| crystal | space group | system | functional | remark | result | expt. |
|---|---|---|---|---|---|---|
| monoclinic indium tantalate | - | -3% uniaxial strain along [100] | GGA-PBEsol | - | calculated electronic band gap 3.67 eV | - |
| ScGeTaO6 | P42nm | - | r²SCAN | - | conduction-band effective mass 1.12 m₀ | - |
| TiSn2Pt2Se10 | P3m1 | -1.2% uniaxial strain along [1-100] | r2SCAN+rVV10 | - | strain energy 1.107 meV/atom; σ (uniaxial, tension positive) -1.293 GPa | - |
| Na | Im-3m | - | MACE-MPA-0 (machine-learned potential) | - | bulk modulus B 7 GPa | bulk modulus = 6.3 GPa (bcc) |
| RuCo2NiAl4 | P4/mmm | - | GGA-PBEsol | - | calculated electronic band gap 0.00 eV | - |
| TbTeF | P4/nmm | - | GGA-PBEsol | - | volume 20.3 A^3/atom | - |
| orthorhombic BeSiN2 | Pna21 | -2.4% uniaxial strain along [010], other dimensions held | GGA-PBEsol | without LO-TO splitting | highest-frequency Γ mode without LO–TO splitting 950 1/cm | - |
| Cd6S5Se | R3m | - | GGA-PBEsol | - | volume 25.4 A^3/atom | - |
| CsRb2RhO4 | I-4m2 | - | WC | - | calculated electronic band gap 0.00 eV | - |
| EuCuSH | P4/nmm | - | HSE | - | largest on-site spin moment 6.691 μB | - |
| InAlPSb | P-4m2 | on the lattice of InGaPSb | PET-MAD-S 1.6 (machine-learned potential) | - | bulk modulus B 59 GPa | - |
| CoNi5O8 | F-43m | +2% biaxial strain in the (111) plane, other dimensions held | CHGNet 0.3.0 (machine-learned potential) | - | strain energy 4.606 meV/atom; mean in-plane stress (negative in compression) 3.391 GPa | - |